First-principles data

1. tetragonal Na2CuPS4 in I-42m, no. 121: r²SCAN lowest optical-branch frequency at the BZ center (negative for an imaginary mode) 73.76 cm⁻¹
2. cubic CsTaF6 in Fm-3m, no. 225: PET-MAD-S 1.6 (machine-learned potential) lowest optical-branch frequency at the BZ center (negative for an imaginary mode) 37.72 cm⁻¹
3. orthorhombic HgP2 in Pna21, no. 33, -0.75% [001] uniaxial strain: r²SCAN lowest optical-branch frequency at the BZ center (negative for an imaginary mode) 41.61 cm⁻¹, average ε_∞ 11.67, orientationally averaged refractive index in the long-wavelength limit 3.417
4. tetragonal ScZrSi2P2 in P4mm, no. 99, lattice parameters set to ScZrSi2As2 values: r²SCAN lowest optical-branch frequency at the BZ center (negative for an imaginary mode) 84.01 cm⁻¹
5. Ba2FeSbO6 in Fm-3m: HSE06 (remark: not the ground state) lowest optical-branch frequency at the BZ center (negative for an imaginary mode) 126.5 cm⁻¹
6. tetragonal ZrAuAl2 in P4/mmm, no. 123: LDA lowest optical-branch frequency at the BZ center (negative for an imaginary mode) 89.88 cm⁻¹
7. monoclinic Sr2Y2O5 in C2/m, no. 12: MACE-MPA-0 (machine-learned potential) lowest optical-branch frequency at the BZ center (negative for an imaginary mode) 99.74 cm⁻¹
8. tetragonal Nb2Ru in I4/mmm, no. 139: HSE06 lowest optical-branch frequency at the BZ center (negative for an imaginary mode) 157.2 cm⁻¹
9. 3R-AgInO2: PET-OMat-S+D3(BJ) (machine-learned potential) lowest optical-branch frequency at the BZ center (negative for an imaginary mode) 77.63 cm⁻¹
10. orthorhombic ZrAl in Cmcm, no. 63, lattice parameters set to ZrSi values: GGA-PBEsol lowest optical-branch frequency at the BZ center (negative for an imaginary mode) 136.7 cm⁻¹
11. t-LaVO4, at p = 1.5 GPa: r²SCAN lowest optical-branch frequency at the BZ center (negative for an imaginary mode) 71.49 cm⁻¹, average ε_∞ 3.941, orientationally averaged refractive index in the long-wavelength limit 1.985, birefringence (n_e − n_o) 0.201
12. tetragonal MoCu2 in I4/mmm, no. 139: SevenNet-0 (machine-learned potential) lowest optical-branch frequency at the BZ center (negative for an imaginary mode) 114.1 cm⁻¹
13. tetragonal CdSnSe2 in P4/mmm, no. 123, lattice parameters set to CdHgSe2 values: WC lowest optical-branch frequency at the BZ center (negative for an imaginary mode) 37.90 cm⁻¹
14. trigonal TiPtS2Se2 in P-3m1, no. 164, at p = 1.5 GPa: r2SCAN+D3(BJ) lowest optical-branch frequency at the BZ center (negative for an imaginary mode) 39.58 cm⁻¹
15. orthorhombic Ru3CN2 in Amm2, no. 38, lattice parameters set to Ta3CN2 values: HSE06 lowest optical-branch frequency at the BZ center (negative for an imaginary mode) -266.7 cm⁻¹
16. MoC in Cmcm, at 12 GPa: HSE12 lowest optical-branch frequency at the BZ center (negative for an imaginary mode) 142.0 cm⁻¹